Simulation summary

At the r2SCAN+rVV10 level, Ag2MgSnSe4 (I-42m) shows an electron density-of-states effective mass of 0.11 m_0, an effective density of states for electrons at room temperature of 8.9e+17 per cm³, an energy offset of the second conduction band from the first of 2.06 eV, a valence-band hole effective mass of 0.80 m_0, a valence band DOS mass of 1.7 m_0 and a N_v at room temperature of 5.5e+19 per cm³.
According to r²SCAN, AgCsF₆K (C2, #5) has an electron density-of-states effective mass of 19 m_0, an effective density of states for electrons at room temperature of 2.1e+21 per cm³, a ΔE from CBM to opposite-spin CBM of 0.32 eV, a valence-band hole effective mass of 22 m_0, a valence band DOS mass of 12 m_0 and a N_v at room temperature of 1e+21 per cm³.
At the r2SCAN+rVV10 level, CeK₃S₆Y₂ (C2/m, #12) shows an electron density-of-states effective mass of 1.1 m_0, an effective density of states for electrons at room temperature of 2.9e+19 per cm³, a spacing of the two lowest conduction bands in the spin channel of the CBM of 0.14 eV, a ΔE from CBM to opposite-spin CBM of 0.06 eV, a valence band DOS mass of 21 m_0 and a N_v at room temperature of 2.3e+21 per cm³.
According to r²SCAN, Li2PbCdO4 (I-42m) has an electron density-of-states effective mass of 0.25 m_0, an effective density of states for electrons at room temperature of 3.2e+18 per cm³, a valence-band hole effective mass of 3.2 m_0, a valence band DOS mass of 15 m_0, a N_v at room temperature of 1.4e+21 per cm³ and an energy spacing of the two uppermost valence bands of 0.01 eV.
At the r2SCAN+U level, Al₂FeO₄ (I4₁/amd, #141) shows an electron density-of-states effective mass of 0.78 m_0, an effective density of states for electrons at room temperature of 1.7e+19 per cm³, a spacing of the two lowest conduction bands in the spin channel of the CBM of 0.20 eV, a valence-band hole effective mass of 5.0 m_0, a valence band DOS mass of 4.4 m_0 and a N_v at room temperature of 2.4e+20 per cm³.
According to r2SCAN+rVV10, ordered CsSr₀.₅Ca₀.₅Sb (P4̄m2, #115) has an electron density-of-states effective mass of 0.31 m_0, an effective density of states for electrons at room temperature of 4.4e+18 per cm³, an energy offset of the second conduction band from the first of 0.13 eV, a valence-band hole effective mass of 3.7 m_0, a valence band DOS mass of 7.5 m_0 and a N_v at room temperature of 5.2e+20 per cm³.
At the r²SCAN level, Li2Dy2HfS6 (C2/m) shows an electron density-of-states effective mass of 1.2 m_0, an effective density of states for electrons at room temperature of 3.4e+19 per cm³, an energy offset of the second conduction band from the first of 0.37 eV, a valence-band hole effective mass of 1.0 m_0, a valence band DOS mass of 2.7 m_0 and a N_v at room temperature of 1.1e+20 per cm³.
At the r2SCAN+rVV10 level, Cl₆NpPbTl (P3̄1c, #163) shows an electron density-of-states effective mass of 13 m_0, an effective density of states for electrons at room temperature of 1.2e+21 per cm³, a spacing of the two lowest conduction bands in the spin channel of the CBM of 0.00 eV, a ΔE from CBM to opposite-spin CBM of 0.63 eV, a valence band DOS mass of 18 m_0 and a N_v at room temperature of 1.9e+21 per cm³.
According to r2SCAN+rVV10, Sr3Sc2O5Br2 (I4/mmm) has an electron density-of-states effective mass of 1.5 m_0, an effective density of states for electrons at room temperature of 4.6e+19 per cm³, an energy offset of the second conduction band from the first of 0.12 eV, a valence-band hole effective mass of 1.9 m_0, a valence band DOS mass of 3.5 m_0 and a N_v at room temperature of 1.6e+20 per cm³.
According to r2SCAN+rVV10, AuK₅O₂Po (P4/mmm, #123) has an electron density-of-states effective mass of 1.5 m_0, an effective density of states for electrons at room temperature of 4.4e+19 per cm³, an energy offset of the second conduction band from the first of 2.22 eV, a valence-band hole effective mass of 3.1 m_0, a valence band DOS mass of 4.4 m_0 and a N_v at room temperature of 2.3e+20 per cm³.
At the r2SCAN+U level, LiAc3Mn2O9 (P-3m1) shows an electron density-of-states effective mass of 2.3 m_0, an effective density of states for electrons at room temperature of 8.8e+19 per cm³, a spacing of the two lowest conduction bands in the spin channel of the CBM of 0.52 eV, a valence-band hole effective mass of 3.1 m_0, a valence band DOS mass of 4.8 m_0 and a N_v at room temperature of 2.7e+20 per cm³.
At the r2SCAN+rVV10 level, C₁₆H₁₂F₂N₂O (P1̄, #2) shows an electron density-of-states effective mass of 6.4 m_0, an effective density of states for electrons at room temperature of 4e+20 per cm³, an energy offset of the second conduction band from the first of 0.16 eV, a valence-band hole effective mass of 9.7 m_0, a valence band DOS mass of 8.2 m_0 and a N_v at room temperature of 5.9e+20 per cm³.
According to r2SCAN+rVV10, K₃La₂S₆Sm (C2/m, #12) has an electron density-of-states effective mass of 1.5 m_0, an effective density of states for electrons at room temperature of 4.6e+19 per cm³, an energy offset of the second conduction band from the first of 0.28 eV, a valence-band hole effective mass of 1.4 m_0, a valence band DOS mass of 2.3 m_0 and a N_v at room temperature of 8.6e+19 per cm³.
At the r2SCAN+U+rVV10 level, Cl₈K₅Ti (Cmmm, #65) shows an electron density-of-states effective mass of 7.7 m_0, an effective density of states for electrons at room temperature of 5.4e+20 per cm³, a spacing of the two lowest conduction bands in the spin channel of the CBM of 0.00 eV, a ΔE from CBM to opposite-spin CBM of 0.65 eV, a valence-band hole effective mass of 30 m_0 and a valence band DOS mass of 8.7 m_0.
According to r2SCAN+rVV10, LiPaRbS₃ (Cmcm, #63) has an electron density-of-states effective mass of 11 m_0, an effective density of states for electrons at room temperature of 9.1e+20 per cm³, a spacing of the two lowest conduction bands in the spin channel of the CBM of 0.00 eV, a valence band DOS mass of 25 m_0, a N_v at room temperature of 3.2e+21 per cm³ and a valence-band separation E_v1 − E_v2 within the VBM spin channel of 0.00 eV.
At the r²SCAN level, In₂O₆W (P2₁2₁2₁, #19) shows an electron density-of-states effective mass of 3.8 m_0, an effective density of states for electrons at room temperature of 1.8e+20 per cm³, an energy offset of the second conduction band from the first of 0.00 eV, a valence-band hole effective mass of 5.9 m_0, a valence band DOS mass of 7.7 m_0 and a N_v at room temperature of 5.4e+20 per cm³.